Calculated properties

We ran r²SCAN on CaAg(SeO4)2 (space group C2/m) and found that its maximum local spin magnetic moment μ_spin within a sphere is 0.48 μB.
When V2Mo3Cr2 (space group C2/m, monoclinic) is calculated with r²SCAN, the maximum local spin magnetic moment μ_spin within a sphere is 1.98 μB.
Experimentally, NiTiO3 (R-3) has an ordered moment of 2.3 μB (for Ni, neutron diffraction). When LiNbO3-type nickel(II) titanate is calculated with r2SCAN+U, the maximum local spin magnetic moment μ_spin within a sphere is 1.67 μB, the average spin splitting within 1 eV below the valence band maximum is 0.029 eV, the mean spin-splitting energy over the first 1 eV of the unoccupied bands is 0.022 eV and the stabilization energy of the best altermagnetic state over the best competing magnetic state is 2.5 meV per magnetic atom.
We ran r²SCAN on Sc8CuGa2 (space group C2/m, monoclinic) and found that its maximum local spin magnetic moment μ_spin within a sphere is 0.21 μB.
We ran r²SCAN on SrCuF6 (space group P-1, triclinic) and found that its maximum local spin magnetic moment μ_spin within a sphere is 0.55 μB.
When Ti6PdAl3 (space group P2_1/m, monoclinic) is calculated with r²SCAN, the maximum local spin magnetic moment μ_spin within a sphere is 0.67 μB.
We ran r2SCAN+U+rVV10 on NiPtCl6 (space group P-31c) and found that its maximum local spin magnetic moment μ_spin within a sphere is 1.67 μB.
We ran r2SCAN+U on Mg14NiAlO16 (space group P4/mmm) and found that its maximum local spin magnetic moment μ_spin within a sphere is 0.90 μB.
We ran r2SCAN+U+rVV10 on NiCo5O12 (space group P-1, triclinic) and found that its maximum local spin magnetic moment μ_spin within a sphere is 1.03 μB.
We ran r²SCAN on CrPt9Zn2 (space group P4/mmm, tetragonal) and found that its maximum local spin magnetic moment μ_spin within a sphere is 2.96 μB.
We ran r2SCAN+U on NaLiNpO4 (space group Imma, orthorhombic) and found that its maximum local spin magnetic moment μ_spin within a sphere is 0.91 μB and its stabilization energy of the best altermagnetic state over the best competing magnetic state is -0.5 meV per magnetic atom.
When cobalt dioxide (space group C2/m, monoclinic) is calculated with r2SCAN+U+rVV10, the maximum local spin magnetic moment μ_spin within a sphere is 1.04 μB.
We ran r2SCAN+U+rVV10 on Li2Mn3I8 (space group R-3m, rhombohedral) and found that its maximum local spin magnetic moment μ_spin within a sphere is 4.63 μB.
When MnCo2Al4 (space group R-3m, rhombohedral) is calculated with r²SCAN, the maximum local spin magnetic moment μ_spin within a sphere is 3.17 μB.
We ran r²SCAN on La5Co2Sb (space group I4/mcm, tetragonal) and found that its maximum local spin magnetic moment μ_spin within a sphere is 1.21 μB and its stabilization energy of the best altermagnetic state over the best competing magnetic state is -37 meV per magnetic atom.
When CeAgBr6 (space group P-1, triclinic) is calculated with r2SCAN+rVV10, the maximum local spin magnetic moment μ_spin within a sphere is 0.19 μB.